F at the bcc Mo Σ13 (510)[001] symmetric tilt boundary, solute in its most stable interstitial site, area per solute 0.76 nm²
functional: r²SCAN
remark: this method missed its lab check
energy of the segregated solute minus that of the solute on a substitutional site in bulk Mo: -2.95 eV